Simulation summary

Zr$_{8}$NO$_{3}$ in C2/m, neutral Zr vacancy defect (site 1 of 3), 36-atom supercell, referenced to the pure elements
functional: r2SCAN
E$_{f}$: 3.41 eV

Mo$_{2}$V in Cmcm, neutral vanadium vacancy defect, 36-atom host supercell, Mo-rich regime
functional: MACE-MPA-0 (machine-learned potential)
E$_{f}$: 3.21 eV